Computed values

When a Re atom occupying an Al lattice site (Re(Al)) in wurtzite aluminum nitride (P6₃mc, hexagonal) (net spin 1 μB at charge +3 and 2 μB at charge +2) is calculated with r2SCAN (remark: such barriers missed their lab check, and real ones can be far lower), the hole capture barrier E_b (classical, CCD, initial charge state q = +2) is 0.10 eV and the hole capture barrier from Marcus theory (initial charge state +2) is 0.10 eV. When the Sr–Li complex (Sr(Hf)–Liᵢ) in monoclinic hafnium oxide (P2₁/c, monoclinic) (net spin 1 μB at charge 0 and 0 μB at charge -1, in a metastable form at charge -1) is calculated with r2SCAN (remark: one charge is never the lowest (negative U); the host also self-traps holes; from an extrapolated curve; such barriers missed their lab check, and real ones can be far lower), the hole capture barrier E_b (classical, CCD, initial charge state q = -1) is 0.13 eV and the hole capture barrier from Marcus theory (initial charge state -1) is 0.16 eV. When Te on O's site in wurtzite ZnO (P63mc) (net spin 1 μB at charge +1 and 0 μB at charge 0) is calculated with HISS (remark: from an extrapolated curve; such barriers missed their lab check, and real ones can be far lower), the hole capture barrier E_b (classical, CCD, initial charge state q = 0) is 0.16 eV. When the vacancy–vacancy complex (Va(O)–Va(Zr)) in HZO (Pc, monoclinic) (on the O site with 2 Hf + 1 Zr neighbours at a mean 2.11 Å, net spin 1 μB at charge +1 and 0 μB at charge 0, in a metastable form at charge 0) is calculated with DD-r2SCAN (remark: such barriers missed their lab check, and real ones can be far lower), the electron capture barrier E_b (classical, CCD, initial charge state q = +1) is 1.47 eV and the activation barrier for capture of an electron at charge +1, Marcus model is 1.24 eV. We ran DD-r2SCAN on the In–N complex (In(Ga)–Nᵢ) in α-gallium nitride (net spin 1 μB at charge +2 and 2 μB at charge +1) (remark: the pair isn't bound at some charges; from an extrapolated curve; such barriers missed their lab check, and real ones can be far lower) and found that its electron capture barrier E_b (classical, CCD, initial charge state q = +2) is 0.91 eV. When the S–C complex (S(C)–Cᵢ) in 4H-silicon carbide (P6₃mc, hexagonal) (on the quasi-cubic site of C, net spin 1 μB at charge +3 and 0 μB at charge +2, in a metastable form at charge +2) is calculated with r2SCAN (remark: the pair isn't bound at some charges; such barriers missed their lab check, and real ones can be far lower), the hole capture barrier E_b (classical, CCD, initial charge state q = +2) is 0.08 eV and the hole capture barrier from Marcus theory (initial charge state +2) is 0.05 eV. We ran HSE06 on a Cr atom occupying an In lattice site (Cr(In)) in ZB indium phosphide (net spin 2 μB at charge +1 and 3 μB at charge 0) (remark: may be a broken-symmetry spin state; from an extrapolated curve; such barriers missed their lab check, and real ones can be far lower) and found that its electron capture barrier E_b (classical, CCD, initial charge state q = +1) is 0.97 eV. When Bi on La's site in hexagonal La2O3 (P-3m1) (net spin 0 μB at charge +2 and 1 μB at charge +1) is calculated with DD-r2SCAN (remark: one charge is never the lowest (negative U); one vibration describes it poorly; such barriers missed their lab check, and real ones can be far lower), the electron capture barrier E_b (classical, CCD, initial charge state q = +2) is 1.59 eV and the activation barrier for capture of an electron at charge +2, Marcus model is 0.48 eV.